First-principles data

[DFT-PBEsol] LaMnCuP2 (F222): net spin moment = 0.34 μ_B/atom